Task: estimate the DFT-PBEsol result for CdMgTiSe4 in I-4.
Answer: reciprocal of the direction-averaged inverse hole effective mass 0.960 m0

Q: What does MACE-MPA-0 (machine-learned potential) give for HfZr7C4O in R3m?
A: The bulk modulus is 152 GPa.